Simulation summary

| crystal | space group | system | theory | remark | result |
|---|---|---|---|---|---|
| BaAg2O2 | P-3m1 | (11-22) surface | r²SCAN | - | surface energy per unit area 0.26 J/m² |
| Lu2Co3Al | No. 166 | - | r²SCAN | the magnetic order is undecided | maximum on-site magnetic moment 1.61 μB; μ_0M 0.48 T; abs((N_↑ − N_↓)/(N_↑ + N_↓)) at E_F 28 %; energy advantage of parallel spin alignment over the best alternative arrangement 2 meV per magnetic atom |
| cementite (iron carbide) | No. 62 | (110) facet | r²SCAN | - | electron work function 4.48 eV |
| BaSrBiSbO6 | No. 146 | - | HSE | - | magnetization M 0.00 μB per atom |